First-principles data

The (100) surface of CaPd4Bi2 [P42/mnm] (12.0 Å film) was studied in TM, where its density of states within about 0.2 eV of the Fermi level equals 0.626 states/eV per atom.

A (010) slab of BaSI [No. 12] (9.5 Å slab) was studied in HSE06, where its mean distance to the nearest neighbour equals 2.889 Å, its distance between the film's outermost nuclei equals 7.756 Å and its shortest distance between two atoms equals 2.099 Å.

A (001) slab of thallium astatide (TlAt) [No. 225] (14.0 Å slab) was studied in HISS, where its electron affinity equals 3.01 eV.

A (001) slab of NaRhF₆ [No. 225] (8.3 Å slab) was studied in LDA, where its density of states within about 0.2 eV of the Fermi level equals 0.961 states/eV per atom, its spin polarisation near the Fermi level equals -99.92 % and its largest spin moment on one atom equals 1.115 μB.

A (110) slab of UNi₂In [No. 225] (4.5 Å slab) was studied in PET-OMat-S (machine-learned potential), where its surface energy equals 1.16 J/m2.

A neutral S vacancy (site 2 of 4) in W3VS4Se4 [P3m1] (36-atom cell) was studied in HSE06+D3(BJ), where its density of states within about 0.4 eV of the Fermi level equals 0.028 states/eV per atom, its spin polarisation near the Fermi level equals -38.32 %, its net spin moment of the cell equals 1 μB and its largest spin moment on one atom equals 0.309 μB.

A (100) slab of FrCdP [No. 129] (15.7 Å slab) was studied in mBEEF, where its electron affinity equals 2.51 eV.

Within PBEsol+DMFT, a (100) slab of Rh₄Ni₅ (slab thickness ca. 8 Å, Miller indices {110} referred to the underlying cubic lattice) is found to have a largest lasting moment of a d shell in the paramagnet of 0.655 μB, a largest instantaneous moment of a d shell of 1.282 μB and a mass enhancement of the quasiparticles of 1.922.

Within r2SCAN+D3(BJ), substitutional nitrogen on the sulfur site (NS) (site 2 of 5) in Hf₂TaS₅Te [No. 1] (site fraction 1/20) is found to have a mean distance from the doped site to its 3 nearest neighbours of 2.028 Å.

Within vdW-DF-cx, neutral antisite germanium on the vanadium sublattice (Ge_V) in SrGeV₂O₈ [No. 147] (36-site supercell, all Δμ = 0 relative to the elemental phases) (remark: doubtful: it includes the strain energy of another functional's geometry) is found to have a formation energy of 5.83 eV.

A (111) slab of Cs₂PoI₆ [No. 225] (6.8 Å slab) was studied in HSE06, where its calculated band gap equals 2.85 eV.

Sr7CaSb2As2 [Imma] (far pair) was studied in r2SCAN+SOC (remark: doubtful: it includes the strain energy of another functional's geometry), where its interaction energy of the pair (negative for attraction) equals -0.041 eV.

Within SOGGA, a (010) slab of silver gallium telluride (AgGaTe₂) [No. 14] (4.1 Å slab) is found to have an electron affinity of 3.58 eV.

Within PBEsol, the (001) surface of V3Cr2 [I4/mmm] (14.5 Å film) is found to have a work function of 4.08 eV.

Within r2SCAN+D3(BJ)-ATM, Zr5Ge3O [P63/mcm] is found to have a density of states within about 0.4 eV of the Fermi level of 0.405 states/eV per atom.

Within r2SCAN+D3(BJ)-ATM, a (100) slab of Ca₂ZrO₄ [No. 55] (14.2 Å slab) is found to have a calculated smallest direct gap of 3.123 eV.

Substitutional fluorine on the oxygen site (FO) (site 2 of 2) in LaYCu₂O₄ [No. 164] (site fraction 1/16) was studied in WC, where its net spin moment of the cell equals 0.993 μB and its largest spin moment on one atom equals 0.315 μB.

A (100) slab of CoNi₅ [No. 65] (10.4 Å slab) was studied in r2SCAN+rVV10, where its surface energy equals 2.85 J/m2.

Within LDA, a (100) slab of Y₅SiSe₄ [No. 87] (13.6 Å slab) (remark: doubtful) is found to have a density of states within about 0.2 eV of the Fermi level of 0.495 states/eV per atom.

Within MEAM (force field), FeCo₄Ni₇ [No. 2] (remark: without LO-TO splitting) is found to have a highest zone-center phonon of 305 cm-1.

Within r2SCAN, Ba3Cd4Au4 [Immm] is found to have a formation energy of -0.61 eV/atom.

Within PBEsol, Y₆Sb₂AsTe₃ [No. 2] is found to have a density of states within about 0.4 eV of the Fermi level of 0.358 states/eV per atom.

A (100) slab of Zr₂TiO₆ [No. 136] (7.1 Å slab) was studied in HSE06, where its mean distance to the nearest neighbour equals 1.940 Å, its distance between the film's outermost nuclei equals 6.896 Å and its shortest distance between two atoms equals 1.810 Å.

Within HSE06, a (101) slab of Ta₄GeSi (~8 Å thick, outermost Ge replaced by Ti) (remark: doubtful: this k-mesh is coarse for a metal) is found to have a work function of 3.97 eV.

Substitutional gold on the platinum site (AuPt) (next to 6 Mg and 3 Sc) in MgScPt [No. 157] (site fraction 1/18) was studied in r2SCAN, where its density of states within about 0.4 eV of the Fermi level equals 0.718 states/eV per atom.

Pb substituting for Ag in AgNCO [P21/m] (1 in 8) was studied in HSE06+D3, where its calculated widest gap near the Fermi level equals 1.868 eV, its calculated gap between filled and empty levels equals 1.094 eV, its net spin moment of the cell equals 1 μB and its largest spin moment on one atom equals 0.267 μB.

A (010) film of W2Ga2Al7 (about 12 Å thick (on the ordered crystal's own axes), with Cd for the outermost Ga) was studied in HSE06, where its work function equals 3.37 eV.

Within SevenNet-0 (machine-learned potential), the (100) surface of Ti6Ni2N [C2/m] (15.1 Å film) is found to have a surface energy of 1.78 J/m2.

A (101̄0) slab of Zr₂CoGa₃ [No. 194] (13.5 Å slab) was studied in r2SCAN, where its mean distance to the nearest neighbour equals 2.660 Å, its distance between the film's outermost nuclei equals 12.33 Å and its shortest distance between two atoms equals 2.499 Å.

YAuAgIn [No. 44] was studied in SevenNet-l3i5 (machine-learned potential), where its bulk modulus equals 88 GPa.

Within r2SCAN, the (001) surface of NaReF6 [Fm-3m] (4.2 Å film) is found to have a mean distance to the nearest neighbour of 1.932 Å, a distance between the film's outermost nuclei of 3.711 Å and a shortest distance between two atoms of 1.856 Å.

A (010) slab of CrRh₂ (approximately 14 Å in thickness, {10-10}-oriented in the parent hexagonal frame, iridium in place of the outermost rhodium) was studied in BLYP, where its density of states within about 0.2 eV of the Fermi level equals 1.280 states/eV per atom.